At the GGA-PBEsol level, a (110) slab of PdPtFe2 (Pmmm, no. 47) (6.5-Å-thick slab) shows a magnetization M of 1.72 μ_B/atom.

According to PET-OMat-S (machine-learned potential), Ta2WMo2 (Cm) has a V/N of 16.7 Å3/atom.

At the GGA-PBE level, Ni2CoFe2Mn (P2/m, no. 10) shows a smallest interatomic separation of 2.447 Å.

At the r2SCAN+D3(BJ)-ATM level, a neutral missing Si atom (V_Si) (site 2 of 2) in ordered Ge0.5Si2.5N4 (I-4, no. 82) (28-atom supercell, elemental reference states) (remark: doubtful: it includes the strain energy of another functional's geometry) shows a formation energy of 10.25 eV.

According to PET-OMAD-S (machine-learned potential), a neutral missing B atom (V_B) in AlBSb2 (R3m, no. 160) (28-atom supercell, elemental reference states) has a formation energy of -1.19 eV.

At the WC level, a neutral native N interstitial (N_i) in Na3BN2 (P21/c, no. 14) (24-atom supercell, elemental reference states) (remark: doubtful: it includes the strain energy of another functional's geometry) shows a formation energy of 1.95 eV.

According to GGA-PBEsol, a neutral missing Cd atom (V_Cd) in CdNaSb (Pnma, no. 62) (24-atom supercell, elemental reference states) has a formation energy of 1.09 eV.

According to WC, the (100) surface of MgCd4S4Te (I-4m2) (8.6 Å film) has an EA of 3.94 eV.